DFT results

- amorphous Si58Mg37Ti5 oxide: DFT-HSE06 (remark: a learned potential made the glass) computed gap with tail states 4.688 eV
- a-Si$_{0.71}$Al$_{0.21}$Mg$_{0.08}$O$_{1.815}$: DFT-HSE06 (remark: a learned potential made the glass) computed gap with tail states 5.862 eV
- a-Si$_{0.6}$Al$_{0.4}$O$_{1.8}$: DFT-HSE06 (remark: a learned potential made the glass) computed gap with tail states 5.740 eV
- amorphous silicon titanium yttrium oxynitride (Ti/(Si+Ti+Y) = 0.1, Y/(Si+Ti+Y) = 0.06, N/(N+O) = 0.28): DFT-HSE06 (remark: a learned potential made the glass) computed gap with tail states 2.905 eV
- amorphous silicon yttrium magnesium tantalum oxynitride (Y/(Si+Y+Mg+Ta) = 0.13, Mg/(Si+Y+Mg+Ta) = 0.05, Ta/(Si+Y+Mg+Ta) = 0.05, N/(N+O) = 0.17): DFT-HSE06 (remark: a learned potential made the glass) computed gap with tail states 4.267 eV
- amorphous Mg57Si29Al14 oxide: DFT-HSE06 (remark: a learned potential made the glass) computed gap with tail states 5.127 eV
- amorphous silicon tantalum oxynitride (Ta/(Si+Ta) = 0.17, N/(N+O) = 0.12): DFT-HSE06 (remark: a learned potential made the glass) computed gap with tail states 3.810 eV
- amorphous silicon strontium titanium oxynitride (Sr/(Si+Sr+Ti) = 0.44, Ti/(Si+Sr+Ti) = 0.07, N/(N+O) = 0.14): DFT-r2SCAN (remark: a learned potential made the glass) computed gap with tail states 2.721 eV
- amorphous silicon yttrium titanium oxynitride (Y/(Si+Y+Ti) = 0.15, Ti/(Si+Y+Ti) = 0.05, N/(N+O) = 0.38): DFT-HSE06 (remark: a learned potential made the glass) computed gap with tail states 3.823 eV
- amorphous Si66Al22Y12 oxynitride with 11% N: DFT-HSE06 (remark: a learned potential made the glass) computed gap with tail states 4.957 eV
- amorphous Si74Sc26 oxide: DFT-r2SCAN (remark: a learned potential made the glass) computed gap with tail states 4.529 eV
- a-Al$_{0.63}$Si$_{0.28}$Y$_{0.09}$O$_{1.64}$: DFT-HSE06 (remark: a learned potential made the glass) computed gap with tail states 5.453 eV
- a-Si$_{0.63}$Ta$_{0.3}$Y$_{0.07}$O$_{2.115}$: DFT-HSE06 (remark: a learned potential made the glass) computed gap with tail states 4.972 eV
- a-Al$_{0.37}$Mg$_{0.3}$Ta$_{0.21}$Si$_{0.12}$O$_{1.62}$: DFT-HSE06 (remark: a learned potential made the glass) computed gap with tail states 5.205 eV
- amorphous Si47La36Y17 oxide: DFT-HSE06 (remark: a learned potential made the glass) computed gap with tail states 5.676 eV
- amorphous silicon lanthanum oxynitride (La/(Si+La) = 0.37, N/(N+O) = 0.15): DFT-r2SCAN (remark: a learned potential made the glass) computed gap with tail states 3.505 eV
- amorphous silicon yttrium tantalum oxynitride (Y/(Si+Y+Ta) = 0.36, Ta/(Si+Y+Ta) = 0.16, N/(N+O) = 0.34): DFT-HSE06 (remark: a learned potential made the glass) computed gap with tail states 3.747 eV
- amorphous silicon yttrium aluminum oxynitride (Y/(Si+Y+Al) = 0.34, Al/(Si+Y+Al) = 0.12, N/(N+O) = 0.27): DFT-HSE06 (remark: a learned potential made the glass) computed gap with tail states 4.560 eV
- amorphous La62Si20Al18 oxide: DFT-HSE06 (remark: a learned potential made the glass) computed gap with tail states 5.272 eV
- a-Si$_{0.68}$Mg$_{0.32}$O$_{1.68}$: DFT-r2SCAN (remark: a learned potential made the glass) computed gap with tail states 4.401 eV
- a-Si–N–O (40 at.% Si, 40 at.% N and 20 at.% O): DFT-HSE06 (remark: a learned potential made the glass) computed gap with tail states 4.68 eV
- a-Si$_{0.59}$Y$_{0.29}$Sc$_{0.12}$O$_{1.795}$: DFT-HSE06 (remark: a learned potential made the glass) computed gap with tail states 5.762 eV
- SiO₂-MgO-TiO₂ glass (molar ratio 76:17:7): DFT-HSE06 (remark: a learned potential made the glass) computed gap with tail states 4.721 eV
- a-Si$_{0.61}$Ta$_{0.18}$Al$_{0.16}$Ti$_{0.05}$O$_{2.01}$: DFT-HSE06 (remark: a learned potential made the glass) computed gap with tail states 4.746 eV